## hcp Mg (#194)
DFT (PBE) results
density of states within about 0.2 eV of the Fermi level: 0.425 states/eV per atom
mean Fermi velocity: 9.409 10⁵ m/s